{"formula": "amorphous Si3N4 with 4.3 NH2 and 4.3 NH per nm²", "case": "reaction N-H* + HfCp2Me2 → N-Hf(C5H5)2Me* + CH4 (HfCp2Me2 = bis(cyclopentadienyl)dimethylhafnium) at a full inhibitor layer of acetylacetone (enol) (bound by Hacac + NH2* → C5H7O2* + NH3; 3.4 per nm²), less one molecule per cell,, 1.16 nm² cell, gas at 10 Pa", "xc": "transition-state theory on HSE06-D3(BJ)//r2SCAN+rVV10", "remark": "not checked against measurements; its edge-sharing tetrahedra may be unusually reactive; one patch of a glass that a learned potential made; the slab has a lower form; with estimated vibrations", "log10 of the net rate per site in s⁻¹ at 150 °C, ignoring competing reactions": -27.5, "log10 of the net rate per site in s⁻¹ at 250 °C, ignoring competing reactions": -22.8, "log10 of the net rate per site in s⁻¹ at 350 °C, ignoring competing reactions": -19.6}
{"formula": "methylated amorphous SiO2 (a model of SiOCH), with 2.8 Si-CH3 and 1.4 OH per nm²", "case": "reaction Ru(chd)(CO)3 → Ru(chd)(CO)2* + CO (Ru(chd)(CO)3 = tricarbonyl(1,3-cyclohexadiene)ruthenium), 1.45 nm² cell, gas at 10 Pa", "xc": "transition-state theory on optB88-vdW//r2SCAN+rVV10", "remark": "r2SCAN+rVV10 missed its lab check on sticking probabilities; one patch of a glass that a learned potential made; the slab may have a lower form; with estimated vibrations", "log10 of the net rate per site in s⁻¹ at 150 °C, ignoring competing reactions": -10.1, "log10 of the net rate per site in s⁻¹ at 250 °C, ignoring competing reactions": -8.5, "log10 of the net rate per site in s⁻¹ at 350 °C, ignoring competing reactions": -7.3, "log10 of the net rate per site in s⁻¹ at 450 °C, ignoring competing reactions": -6.5}